DFT results

Within DFT (r2SCAN), the Ti$_8$Al (001) surface (I4/mmm) (7.9 Å thick layer) is found to have a surface energy γ of 1.88 J m⁻². the RuIr$_3$ (111) surface (Pm$\bar{3}$m) (8.8 Å thick layer) was studied in DFT (r2SCAN) (remark: doubtful), where its average DOS within approximately ±0.2 eV of the Fermi level equals 1.071 states/eV per atom. Within r²SCAN+D3(BJ), Sb substituting for S (site 5 of 5) in W2Mo2S5Se3 (Cm) (20% Sb) is found to have a lattice constant a of 26.94 Å, a b-axis lattice constant of 3.188 Å, a cell parameter along the c axis of 5.628 Å, a mean distance between the dopant and its 3 nearest neighbours of 2.834 Å and an atomic volume change ΔΩ/Ω$_0$ of 4.535 %. Within DFT-PBEsol, the IrPtGe$_4$ (110) surface (I4$_1$/amd) (6.3 Å thick layer) is found to have an E$_{vac}$ − E$_F$ of 4.68 eV. Within MGGAC, the BaPdNiGa (11$\bar{2}$0) surface (R3m) (6.4 Å thick layer) is found to have an average DOS within approximately ±0.2 eV of the Fermi level of 0.515 states/eV per atom. A (010) film of Ag2AlF5 (about 14 Å thick (on the ordered crystal's own axes), with H for the outermost F) was studied in hybrid DFT (HSE06), where its calculated direct band gap equals 2.986 eV. Within HISS, a (100) slab of LaIr$_2$Al$_2$ (about 8 Å thick, orientation given in the ordered crystal's axes, with indium in place of the outermost aluminum) is found to have an E$_{vac}$ − E$_F$ of 3.94 eV. Nb$_{Mg}$ in wurtzite-derived Mg$_2$PN$_3$ (1-in-12 replacement) was studied in DFT-PBEsol (remark: doubtful: two programs disagree under PBEsol), where its largest local spin magnetic moment μ$_{spin}$ equals 1.271 Bohr magnetons.